DFT results

Q: What does LDA (VWN) give for a sheet of MoW2S3Te3 (remark: doubtful: it includes the strain energy of another functional's geometry)?
A: The energy of mixing from WSTe and MoSTe as such sheets is -2.326 meV/atom.

Q: What does Stillinger-Weber (force field) give for a 2D sheet of Mo3WS4Te4 (remark: doubtful: the cell and its end members may not have kept one structure)?
A: The energy of mixing from WSTe and MoSTe as such sheets is 0.049 meV/atom.

Task: estimate the PBEsol result for a sheet of MoW3S4Te4 (remark: doubtful: it includes the strain energy of another functional's geometry).
Answer: energy of mixing from WSTe and MoSTe as such sheets -1.879 meV/atom